SrRuFeGe2 (I-4m2)
functional: PET-OMat-S (machine-learned potential)
Hill-averaged shear modulus G$_{H}$: 35.96 GPa
E$_{VRH}$: 91.32 GPa
elastic stiffness constant C$_{11}$: 128.8 GPa
elastic stiffness constant C$_{12}$: 31.24 GPa
elastic stiffness constant C$_{13}$: 57.04 GPa
elastic stiffness constant C$_{33}$: 66.77 GPa

rhombohedral Mg$_{2}$Zn$_{3}$Se$_{4}$Te (R3m, #160), (11$\bar{2}$0)-oriented surface, film thickness 8.2 Å
functional: HSEsol+SOC
remark: doubtful: it includes the strain energy of another functional's geometry
E$_{surf}$: 0.4 J/m^2

tetragonal Sr$_{2}$PdAg intermetallic (P4/mmm, #123)
functional: HSE06
remark: doubtful: it includes the strain energy of another functional's geometry
heat of formation: -0.4 eV/atom

SrCuCrAs2 (I-4m2), (100) surface, 6.0 Å film
functional: PBEsol
E$_{surf}$: 1.1 J/m^2

orthorhombic Y$_{2}$AgCu$_{4}$Ga$_{3}$ intermetallic (C222, #21), Si at the Ga position ($\mathrm{Si_{Ga}}$) (4-fold site), substituted fraction x = 1/9
functional: r²SCAN
lattice parameter a: 5.855 Å
unit cell dimension b: 5.842 Å
c-axis lattice parameter: 10.02 Å
⟨d⟩ from the doped site to its 4 NNs: 2.399 Å
change in average atomic volume: -0.497 %

tetragonal CaGa$_{4}$ intermetallic (I4/mmm, #139), Na at the Ca position ($\mathrm{Na_{Ca}}$), substituted fraction x = 1/9
functional: PBEsol
substitutional energy: 1.2 eV

tetragonal Pb$_{4}$SnSSe$_{4}$ (I4/m, #87), (100)-oriented surface, film thickness 9.5 Å
functional: EV93
E$_{vac}$ − E$_{VBM}$: 4.1 eV

AuSn2 (C2/c), (001) surface, 8.6 Å film
functional: r²SCAN
E$_{surf}$: 0.6 J/m^2

trigonal rubidium indium molybdenum oxide (RbInMo$_{2}$O$_{8}$) (P$\bar{3}$m1, #164), neutral Mo vacancy defect ($\mathrm{Vac_{Mo}}$), cell size N$_{atoms}$ = 36
functional: r2SCAN+rVV10
net μ$_{spin}$ per cell: 6 μ_B
maximum local spin moment: 1.765 μ_B

chalcopyrite CuBSe$_{2}$
functional: HSE06
computed largest gap near E$_{F}$: 2.424 eV
computed gap between the highest occupied and lowest unoccupied levels: 2.424 eV

trigonal calcium tin telluride (Ca$_{2}$SnTe$_{3}$) (P$\bar{3}$m1, #164)
functional: MS1
effective mass of electrons: 0.25 m_0

Ba2GaSnAs (P21/m)
functional: PBEsol
average volume per atom: 34 Å³ per atom

monoclinic MgAlGaSe$_{2}$Te$_{2}$ (C2, #5)
functional: PET-OMat-S+D3(BJ) (machine-learned potential)
average volume per atom: 28 Å³ per atom

monoclinic hafnium titanium germanide (HfTiGe$_{4}$) (C2/m, #12), Zr at the Ti position ($\mathrm{Zr_{Ti}}$), substituted fraction x = 1/6
functional: PET-OMAD-S (machine-learned potential)
substitutional energy: -0.2 eV

tetragonal MgPd$_{5}$Ag$_{4}$ intermetallic (P4/mmm, #123), (101)-oriented surface, film thickness 12.3 Å
functional: rMS-RPBEl
remark: doubtful
work function: 4.2 eV

monoclinic RbHgSbSe$_{3}$ (P2$_{1}$/c, #14), In at the Hg position ($\mathrm{In_{Hg}}$), substituted fraction x = 1/4
functional: PET-OMAD-S (machine-learned potential)
substitutional energy: -0.4 eV

baddeleyite-type ScOF, (010)-oriented surface, film thickness 10.2 Å
functional: HSE06
E$_{vac}$ − E$_{VBM}$: 4.7 eV

monoclinic magnesium cadmium zinc oxide (Mg$_{2}$Cd$_{3}$Zn$_{3}$O$_{8}$) (Pm, #6), neutral O vacancy defect ($\mathrm{Vac_{O}}$) (site 2 of 8), 32-atom host supercell, chemical potentials taken from the elemental phases
functional: r2SCAN+rVV10
formation enthalpy: 3.7 eV

tetragonal PdAu$_{4}$Ag$_{4}$ intermetallic (I4/mmm, #139), (100)-oriented surface, film thickness 8.6 Å
functional: r²SCAN
E$_{surf}$: 1.2 J/m^2

orthorhombic magnesium calcium zinc oxide (Mg$_{2}$CaZnO$_{4}$) (Pmm2, #25)
functional: PBEsol
crystal density: 4.295 g/cm3
average nearest-neighbor distance ⟨d$_{NN}$⟩: 2.131 Å
lattice parameter a: 3.076 Å
unit cell dimension b: 4.421 Å
c-axis lattice parameter: 6.200 Å
average distance between Zn and its 6 nearest neighbours: 2.211 Å

hexagonal hafnium germanide (Hf$_{5}$Ge$_{3}$) (P6$_{3}$/mcm, #193), Be at the Ge position ($\mathrm{Be_{Ge}}$), substituted fraction x = 1/12
functional: PBEsol
remark: doubtful
substitutional energy: 1.7 eV

monoclinic barium calcium nitride (BaCaN$_{4}$) (C2, #5)
functional: LDA
electronic DOS in a window of about ±0.4 eV centered on the Fermi energy: 0.470 states/eV per atom

B11 TiAg, (101)-oriented surface, film thickness 13.5 Å
functional: rMS-RPBEl
remark: doubtful
electronic DOS in a window of about ±0.2 eV centered on the Fermi energy: 0.699 states/eV per atom

monoclinic cobalt aluminum silicide (Co$_{3}$AlSi$_{5}$) (C2/c, #15)
functional: OFR2
electronic DOS in a window of about ±0.4 eV centered on the Fermi energy: 0.480 states/eV per atom

orthorhombic strontium tin sulfide (SrSnS$_{2}$) (Pmn2$_{1}$, #31), (100)-oriented surface, film thickness 10.4 Å
functional: HLE17
computed minimum direct energy gap: 1.160 eV

Pt2CuGa (P4/mmm), neutral Ga vacancy, 32-atom cell
functional: PBEsol
electronic DOS in a window of about ±0.4 eV centered on the Fermi energy: 0.377 states/eV per atom

B4PN3 (Imm2)
functional: GFN1-xTB (tight binding)
average volume per atom: 11 Å³ per atom

RbNa2SbO4 (I-42m), (100) surface, 5.9 Å film
functional: PBEsol
E$_{vac}$ − E$_{VBM}$: 6.0 eV

orthorhombic titanium silicide (Ti$_{5}$Si) (Cmmm, #65), (100)-oriented surface, film thickness 9.8 Å
functional: HSE06
computed bandgap energy: 0.0 eV

cubic magnesium platinum boride (Mg$_{2}$Pt$_{6}$B) (Fm$\bar{3}$m, #225), neutral B vacancy defect ($\mathrm{Vac_{B}}$), cell size N$_{atoms}$ = 36
functional: SCAN+rVV10
electronic DOS in a window of about ±0.4 eV centered on the Fermi energy: 0.580 states/eV per atom

InGa5Te4S2 (Cm), sheet, 3 layers
functional: rVV10
effective mass of electrons: 0.32 m_0

orthorhombic InGaNAs (Pmc2$_{1}$, #26), (110)-oriented surface, film thickness 13.2 Å
functional: r2SCAN+D4
electron affinity: 4.6 eV